Computed values

crystal & case & method & remark & result \\
\hline
amorphous Si$_2$N$_2$O terminated with 1.7 NH$_2$, 3.4 OH and 3.4 NH groups per nm² & etch step (*N)(*O)2Si(NH2) + HCl(g) → (*O)2SiCl(NH2) + *NH (HCl breaking the Si-N back bond), at the Si that starts bonded to O at 1.63, O at 1.64, N at 1.71 and N at 1.72 Å, whose 1.72 Å bond breaks, 1.18 nm² cell & transition-state theory on HSE06-D3(BJ)//r2SCAN+rVV10 & r2SCAN+rVV10 missed its lab check on barriers; a proton is already shared or passed in the adsorbed state; its edge-sharing tetrahedra may be unusually reactive; one patch of a glass that a learned potential made; one site of one small amorphous model; the surface is metastable, as it has a lower form & log10 of the rate constant of crossing the barrier in s⁻¹ (from the adsorbed state, 25 °C) -10.3; log10 of the rate constant of crossing the barrier in s⁻¹ (from the adsorbed state, 250 °C) -0.3; log10 of the rate constant of crossing the barrier in s⁻¹ (from the adsorbed state, 600 °C) 5.1 \\
hydroxylated Al$_2$O$_3$(0001) of the α phase, with 5.1 terminal and 5.1 bridging OH groups per nm² & reaction O-H* + ZnEt2 → O-ZnEt* + C2H6 (first ligand exchange), 1.37 nm² cell & transition-state theory on rev-vdW-DF2//r2SCAN+rVV10 & r2SCAN+rVV10 missed its lab check on barriers & log10 of the rate constant of crossing the barrier in s⁻¹ (from the adsorbed state, 100 °C) 4.5; log10 of the rate constant of crossing the barrier in s⁻¹ (from the adsorbed state, 200 °C) 6.0; log10 of the rate constant of crossing the barrier in s⁻¹ (from the adsorbed state, 300 °C) 7.0; log10 of the rate constant of crossing the barrier in s⁻¹ (from the adsorbed state, 400 °C) 7.7 \\
hydroxylated wurtzite-structure ZnO(10-10) slab with 3.0 on-top OH, 3.0 bridging OH and 3.0 H$_2$O per nm² & reaction O-H* + ZnEt2 → O-ZnEt* + C2H6 (first ligand exchange), 1.34 nm² cell & transition-state theory on rev-vdW-DF2//r2SCAN+rVV10 & r2SCAN+rVV10 missed its lab check on barriers & log10 of the rate constant of crossing the barrier in s⁻¹ (from the adsorbed state, 100 °C) 6.7; log10 of the rate constant of crossing the barrier in s⁻¹ (from the adsorbed state, 200 °C) 8.1; log10 of the rate constant of crossing the barrier in s⁻¹ (from the adsorbed state, 300 °C) 9.1; log10 of the rate constant of crossing the barrier in s⁻¹ (from the adsorbed state, 400 °C) 9.7 \\
α-cristobalite SiO$_2$(101) surface with 4.9 single silanol groups/nm² & reaction O-H* + GeCl4 + NH3 → O-GeCl3* + NH3·HCl (first ligand exchange), 1.63 nm² cell & transition-state theory on HSE06-D3(BJ)//r2SCAN+rVV10 & r2SCAN+rVV10 missed its lab check on barriers; the products lie above the transition state & log10 of the rate constant of crossing the barrier in s⁻¹ (from the adsorbed state, 100 °C) 8.5; log10 of the rate constant of crossing the barrier in s⁻¹ (from the adsorbed state, 200 °C) 9.0; log10 of the rate constant of crossing the barrier in s⁻¹ (from the adsorbed state, 300 °C) 9.3; log10 of the rate constant of crossing the barrier in s⁻¹ (from the adsorbed state, 400 °C) 9.6 \\
dimerized Si$_{0.5}$Ge$_{0.5}$(100) with OH at the Si end and H at the Ge end of each dimer, on alternating sides of the row & etch step (*GeH)(*Si)2Si(OH) + HF(g) + H2O(g) → (*Si)2SiF(OH) + *GeH2 + H2O(g) (HF breaking the Si-Ge dimer bond, with H2O as the proton's relay), at the Si that starts bonded to O at 1.66, Si at 2.35, Si at 2.36 and Ge at 2.47 Å, whose 2.47 Å bond breaks, 1.22 nm² cell & transition-state theory on r2SCAN+rVV10 & this method missed its lab check on barriers; one random arrangement of the alloy & log10 of the rate constant of crossing the barrier in s⁻¹ (from the adsorbed state, 25 °C) -2.8; log10 of the rate constant of crossing the barrier in s⁻¹ (from the adsorbed state, 250 °C) 3.0; log10 of the rate constant of crossing the barrier in s⁻¹ (from the adsorbed state, 600 °C) 5.9 \\
β-Si$_3$N$_4$(0001) with a NH$_2$ coverage of 6.0 nm⁻² and a NH coverage of 6.0 nm⁻² & etch step (*N)2(*NH)Si(NH2) + HF(g) + H2O(g) → (*N)2SiF(NH2)···*NH2 + H2O(g) (HF adding across the Si-N back bond (to *NH), with H2O as the proton's relay), 1.50 nm² cell & transition-state theory on HSE06-D3(BJ)//r2SCAN+rVV10 & r2SCAN+rVV10 missed its lab check on barriers; a lower path may exist; the products lie above the transition state & log10 of the rate constant of crossing the barrier in s⁻¹ (from the adsorbed state, 25 °C) -11.7; log10 of the rate constant of crossing the barrier in s⁻¹ (from the adsorbed state, 250 °C) -1.5; log10 of the rate constant of crossing the barrier in s⁻¹ (from the adsorbed state, 600 °C) 3.9 \\
H-covered Si(111) & reaction GeCl4(g) + H* → GeCl3* + HCl(g) (exchange with a surface group; the two bonds swap partners) at a surface Si atom, 1.15 nm² cell & transition-state theory on HSE06-D3(BJ)//r2SCAN+rVV10 & not checked against measurements & log10 of the rate constant of crossing the barrier in s⁻¹ (from the adsorbed state, 800 °C) 3.2; log10 of the rate constant of crossing the barrier in s⁻¹ (from the adsorbed state, 1000 °C) 4.8 \\
Ge(111), with one Br on each top Ge atom & etch step (*Ge)3GeBr + H2O(g) + H2O(g) → (*Ge)3Ge(OH) + HBr(g) + H2O(g) (H2O replacing Br, with a second H2O as the proton's relay), 1.25 nm² cell & transition-state theory on r2SCAN+rVV10 & this method missed its lab check on barriers; a higher saddle may lie on the way & log10 of the rate constant of crossing the barrier in s⁻¹ (from the adsorbed state, 25 °C) -11.1; log10 of the rate constant of crossing the barrier in s⁻¹ (from the adsorbed state, 250 °C) -2.9; log10 of the rate constant of crossing the barrier in s⁻¹ (from the adsorbed state, 600 °C) 1.4 \\
clean Y$_2$O$_3$(111) slab with the bixbyite structure & ligand transfer O* + MoF6 → O-MoF5* + F*, which hands F to a top Y atom (originally bonded to 5 O), 1.94 nm² cell & transition-state theory on RPBE//r2SCAN+rVV10 & not checked against measurements; a higher saddle may lie on the way; the barrier may be largely the molecule's release from another site & log10 of the rate constant of crossing the barrier in s⁻¹ (from the adsorbed state, 150 °C) 3.4; log10 of the rate constant of crossing the barrier in s⁻¹ (from the adsorbed state, 250 °C) 5.3; log10 of the rate constant of crossing the barrier in s⁻¹ (from the adsorbed state, 350 °C) 6.6 \\
bare WO$_3$(001) in the monoclinic phase & reaction N2H4 → NHNH2* + H* (dissociative adsorption), 1.08 nm² cell & transition-state theory on rev-vdW-DF2//r2SCAN+rVV10 & r2SCAN+rVV10 missed its lab check on barriers; charge probably enters the slab's conduction band, so it's sensitive to the k-mesh and method & log10 of the rate constant of crossing the barrier in s⁻¹ (from the adsorbed state, 100 °C) 1.7; log10 of the rate constant of crossing the barrier in s⁻¹ (from the adsorbed state, 200 °C) 4.0; log10 of the rate constant of crossing the barrier in s⁻¹ (from the adsorbed state, 300 °C) 5.6; log10 of the rate constant of crossing the barrier in s⁻¹ (from the adsorbed state, 400 °C) 6.7 \\
bilayer-stepped 4H-SiC(000-1), otherwise H-saturated & reaction BH2* → BH* + H* (decomposition of an adsorbed fragment; the group's H moves to a surface Si atom that is two bonds from its site) at two neighbouring atoms of a step's edge (Si-BH2 and bare Si), 2.62 nm² cell & transition-state theory on ωB97M-V//r2SCAN+rVV10 with a CCSD(T) cluster correction & r2SCAN+rVV10 missed its lab check on barriers; a higher saddle may lie on the way & log10 of the rate constant of crossing the barrier in s⁻¹ (1100 °C) 10.2; log10 of the rate constant of crossing the barrier in s⁻¹ (1350 °C) 10.6; log10 of the rate constant of crossing the barrier in s⁻¹ (1600 °C) 10.9 \\
otherwise clean InAs(110) surface & reaction Al(CH3)2* → AlCH3* + CH3* (decomposition of an adsorbed fragment; the group's CH3 moves to a surface In atom that is bonded to its site, and its Al atom bonds to a surface As atom that is two bonds from its site) at two bonded surface atoms (In-CH3 and As-Al(CH3)2), 1.57 nm² cell & transition-state theory on RPBE//r2SCAN+rVV10 & r2SCAN+rVV10 missed its lab check on barriers; the surface rearranged as it relaxed & log10 of the rate constant of crossing the barrier in s⁻¹ (from the start of the path, 400 °C) 6.3; log10 of the rate constant of crossing the barrier in s⁻¹ (from the start of the path, 550 °C) 7.4; log10 of the rate constant of crossing the barrier in s⁻¹ (from the start of the path, 700 °C) 8.2 \\